Simulation summary

I1 Mn2 P1 [P3m1] was studied in r²SCAN (remark: not the ground state), where its magnetization M equals 2.39 μ_B/atom.
Cl6 Cr1 Mn1 Tl2 [P4/mmm] was studied in RPBE, where its magnetization M equals 0.90 μ_B/atom.